Calculated properties

According to PBEsol on r²SCAN geometries, a Pt-on-C substitution in W2C in P-31m (the lowest of the inequivalent sites) (remark: not checked against measurements) has a Pt impurity formation energy, referenced to bulk Pt and diamond of 4.98 eV.

According to PBEsol on r²SCAN geometries, a vanadium-on-Si substitution in RhSi in Pnma (rich limits set by the pure elements or spontaneous vacancies, ignoring other compounds) (remark: not checked against measurements) has a heat of solution of bulk vanadium at the Rh-rich limit of 0.66 eV and a heat of solution of bulk vanadium at the Si-rich limit of 2.43 eV.

According to RPBE on rescaled r²SCAN geometries, He trapped at a vacancy of Ti in TiAlN2 in I4_1/amd (He next to 6 N, one Al atom moved from its own site to a site of Ti, including the vacancy's formation, He taken from He gas, removed Ti referred to the pure element) (remark: not checked against measurements) has an energy of solution ΔE_sol (ZPE not included) of 3.47 eV and a dissolution energy with r2SCAN zero-point correction of 3.58 eV.

At the PBEsol on r²SCAN geometries level, Pd on Si's site in Ni3Si in Pm-3m (remark: not checked against measurements) shows a solution energy of Pd relative to bulk Pd and bulk Si of 3.21 eV.

At the RPBE on r²SCAN geometries level, an interstitial Os atom in TaN in P-62m (remark: not checked against measurements; may not be converged with the cell's size) shows a solution energy of Os relative to bulk Os of 8.22 eV.

According to optB86b-vdW on r²SCAN geometries, a Ge-on-N substitution in Ta2N in P-31m (the lowest of the inequivalent sites) (remark: not checked against measurements) has a defect formation energy of dissolved Ge, chemical potentials set by bulk Ge and N2 of 6.19 eV.

According to RPBE on rescaled r²SCAN geometries, B trapped at a vacancy of Al in ScAl in Pm-3m (B next to 8 Sc and 6 Al, including the vacancy's formation, B taken from α-rhombohedral B, removed Al referred to the pure element) (remark: not checked against measurements) has an energy of solution ΔE_sol (ZPE not included) of 1.69 eV.

At the RPBE on r²SCAN geometries level, a Cd-on-C substitution in V2AlC in P6_3/mmc (remark: not checked against measurements) shows a Cd impurity formation energy, referenced to bulk Cd and diamond of 8.58 eV.

At the r²SCAN level, an extra Tl atom in porous organosilicate glass (SiCOH) with two methyl groups to three Si (charge 0, mean over cells' lowest sites) (remark: not checked against measurements; the glass is a bond-switching model) shows a solution energy relative to bulk Tl of 1.66 eV and an E_sol vs. isolated Tl atom of -0.42 eV.

According to r²SCAN+rVV10 on r²SCAN geometries, tungsten interstitial in hydrogenated SiCN glass, 39 at.% hydrogen (charge +1, Fermi level at mid-gap, mean over cells' lowest sites) (remark: not checked against measurements; the glass is a bond-switching model) has a solution energy relative to bulk W of 4.49 eV and an E_sol vs. isolated W atom of -3.87 eV.

According to optB86b-vdW on r²SCAN geometries, a Ga-on-Zr substitution in ZrN in Fm-3m (remark: not checked against measurements) has a solution energy of Ga relative to bulk Ga and bulk Zr of 4.61 eV.

According to PBEsol on rescaled r²SCAN geometries, an interstitial I atom in Ti2N in P4_2/mnm (most stable site, I next to 8 Ti and 3 N, host Ti/N displaced off the lattice sites, I taken from I2 gas) (remark: not checked against measurements; the lowest interstitial has a host atom off its site, which may take a high barrier to reach; in the undisturbed crystal it would dissolve less, bind to vacancies more strongly and perhaps move faster; the small cell strains the interstitial, raising its energy) has an energy of solution ΔE_sol (ZPE not included) of 6.26 eV and a dissolution energy with r2SCAN zero-point correction of 6.29 eV.